DFT results

Task: estimate the r²SCAN result for SrCu4As2 (space group R-3m) (slab: large) (remark: −0.95 eV and −0.51 eV on other faces).
Answer: adsorption energy of H by r2SCAN -0.35 eV

Q: What does r²SCAN give for the rhombohedral Pd3Te2Se6(10-11) surface (space group R-3) (slab: large)?
A: The adsorption energy of H by r2SCAN is -0.09 eV, the adsorption energy of OOH by r2SCAN is 4.19 eV and the adsorption energy of H less that of OOH by r2SCAN is -4.28 eV.

Q: What does r²SCAN give for the (0001) surface of Pt2Cu (space group P-3m1) (slab: large)?
A: The adsorption energy of H by r2SCAN is -0.38 eV, the adsorption energy of OOH by r2SCAN is 4.30 eV and the adsorption energy of H less that of OOH by r2SCAN is -4.69 eV.

Q: What does r²SCAN give for the tetragonal MnCo3Al2(110) surface (space group P4/mmm)?
A: The adsorption energy of H by r2SCAN is -0.88 eV, the adsorption energy of Cl by r2SCAN is -1.89 eV and the adsorption energy of H less that of Cl by r2SCAN is 1.01 eV.

Task: estimate the r²SCAN result for the orthorhombic Ti4GeN2(130) surface (space group Cmcm).
Answer: adsorption energy of H by r2SCAN -1.33 eV

Task: estimate the r²SCAN result for the rhombohedral HfTi3C3N(01-18) surface (space group R3m).
Answer: adsorption energy of H by r2SCAN -0.36 eV, adsorption energy of NH2 by r2SCAN -0.71 eV and adsorption energy of H less that of NH2 by r2SCAN 0.35 eV

Q: What does r²SCAN give for the monoclinic NiIrAs2Se2(001) surface (space group P21) (slab: large)?
A: The adsorption energy of H by r2SCAN is -0.32 eV, the adsorption energy of S by r2SCAN is 0.06 eV and the adsorption energy of H less that of S by r2SCAN is -0.38 eV.

Task: estimate the r²SCAN result for the rock salt HfN(100) surface (slab: large).
Answer: adsorption energy of H by r2SCAN -0.70 eV

Task: estimate the r²SCAN result for the cubic Ni2Zn3Si(100) surface (space group Fd-3m) (slab: large).
Answer: adsorption energy of H by r2SCAN -0.53 eV, adsorption energy of S by r2SCAN -1.44 eV and adsorption energy of H less that of S by r2SCAN 0.91 eV

Q: What does r²SCAN give for the monoclinic NiAuBi3(001) surface (space group P21/m) (slab: large)?
A: The adsorption energy of H by r2SCAN is 0.46 eV, the adsorption energy of CO by r2SCAN is -0.06 eV and the adsorption energy of H less that of CO by r2SCAN is 0.52 eV.

Task: estimate the r²SCAN result for the tetragonal YAu2(001) surface (space group I4/mmm) (slab: large).
Answer: adsorption energy of H by r2SCAN -0.19 eV, adsorption energy of S by r2SCAN -1.93 eV and adsorption energy of H less that of S by r2SCAN 1.74 eV

Q: What does r²SCAN give for the tetragonal Nb5C4H(001) surface (space group I4/m)?
A: The adsorption energy of H by r2SCAN is 0.05 eV, the adsorption energy of NH2 by r2SCAN is -0.62 eV and the adsorption energy of H less that of NH2 by r2SCAN is 0.67 eV.